Simulation summary

[DFT-r2SCAN] GeSi5N8 [R-3m] (remark: without LO-TO splitting): highest Γ-point phonon frequency = 955 1/cm